Computed values

r2SCAN+rVV10 predicts that a surface Hf atom (bonded to 5 O, and to O of the adsorbate; 1.9 Å below the adsorbate-free surface's top heavy atom) beside reacted EtOH (split into C2H5O (on Hf) and H (on O)) on bare a-HfO2 (at a coverage of 0.84/nm²) (remark: one small patch, and a learned potential made the glass; other products may be lower) has a shortest bond length Hf-O of 1.98 Å, a longest bond length Hf-O of 2.26 Å and a bond length Hf-O (to the adsorbate) of 2.00 Å.